Computed values

formula	case	functional	remark	projectile's kinetic energy 34.6 fs into the simulation [eV]	projectile's kinetic energy 40.8 fs into the simulation [eV]	projectile's kinetic energy 85.1 fs into the simulation [eV]	projectile's kinetic energy 143.1 fs into the simulation [eV]	projectile's kinetic energy 185.1 fs into the simulation [eV]	projectile's kinetic energy 242.1 fs into the simulation [eV]
bare (001)-oriented monoclinic HfO$_{2}$, reconstructed	one impact of a neutral 25 eV Ar atom, incident along the surface normal, on a trajectory passing 1.65 Å from the O atom 0.1 Å below the top and 1.17 Å from the O atom 1.7 Å below the top, substrate at 0 K, depth measured down from the topmost host atom, negative above it	r2SCAN molecular dynamics	the total energy wasn't well conserved; one trajectory, not a mean	12.93	9.73	2.68	1.89	2.25	2.34